Simulation summary

When BaSr2Ni [Cmcm] is calculated with r2SCAN+rVV10, the colour CIELAB (L*) is 80, the colour CIELAB (a*) is 1, the colour CIELAB (b*) is 0.00 and the colour CIELAB (C*) is 1. We ran r²SCAN on NiPdPtAl [I-4m2] and found that its volume is 13.5 Å³ per atom. We ran r²SCAN on CaNiCu [Cm] and found that its reflectance (450 nm) is 53 %, its reflectance (550 nm) is 56 %, its reflectance (633 nm) is 57 % and its reflectance (650 nm) is 57 %. When C22H20N2O8 [P-1] is calculated with r2SCAN+rVV10, the nearest neighbours (H–O) is 1.03 Å, the nearest neighbours (H–N) is 1.04 Å, the nearest neighbours (C–H) is 1.08 Å, the nearest neighbours (C–O) is 1.23 Å and the nearest neighbours (C–C) is 1.39 Å. We ran r2SCAN shifted to the HSE06 gap on Cs6U5O12(AsO4)4 [P-1] and found that its refractive index at 589 nm (at 30° from b) is 1.76, its refractive index at 589 nm (at 44° from c) is 1.78 and its refractive index at 589 nm (at 23° from a) is 1.83. We ran r²SCAN on NaAgOsCl6 [P-31c] and found that its mean Bader basin volume (Na) is 8.8 Å³, its mean Bader basin volume (Ag) is 20.3 Å³, its mean Bader basin volume (Os) is 14.0 Å³ and its mean Bader basin volume (Cl) is 28.2 Å³. We ran r²SCAN on Sc6Co2Ga [Immm] and found that its theoretical band gap is 0.00 eV. When TiMn5Al4 [P4/mmm] is calculated with r²SCAN, the interband ε2 (3 eV) is 14 and the interband ε2 (5 eV) is 7.2. When Al2AsSe4 [P4/nnc] is calculated with r2SCAN+rVV10, the elastic constant (C11) is 59.3 GPa, the elastic constant (C12) is 2.3 GPa, the elastic constant (C13) is 14.9 GPa, the elastic constant (C33) is 106 GPa, the elastic constant (C44) is 20.7 GPa and the elastic constant (C66) is 17.0 GPa. When K4BaV2S8 [Ibam] is calculated with r2SCAN+rVV10 shifted to the HSE06 gap, the refractive index at 589 nm (along a) is 2.48, the refractive index at 589 nm (along b) is 2.56 and the refractive index at 589 nm (along c) is 2.51. We ran r²SCAN on Zr3NiSb7 [Pnma] and found that its colour CIELAB (L*) is 78, its colour CIELAB (a*) is 2, its colour CIELAB (b*) is 0.00 and its colour CIELAB (C*) is 2. We ran r2SCAN+rVV10 on KInSe [Cmcm] and found that its mean electron mass is 0.13 electron masses. When FeNi2Pd5 [Pbam] is calculated with r²SCAN, the states at the Fermi level per eV per atom of its element (Fe 3d) is 0.30, the states at the Fermi level per eV per atom of its element (Ni 3d) is 0.94 and the states at the Fermi level per eV per atom of its element (Pd 4d) is 0.41. We ran r²SCAN on NaAl(CN2)2 [Pbcn] and found that its mean electron mass is 0.69 electron masses. We ran r2SCAN+rVV10 on K3Pb2US6 [C2/m] and found that its sizes of spin moments (with spin-orbit coupling, U) is 1.10 μB and its net spin moment (with spin-orbit coupling) is 0.93 μB per formula unit. We ran r²SCAN on LaGaO3 [I4/mcm] and found that its energy of formation is -2.96 eV per atom.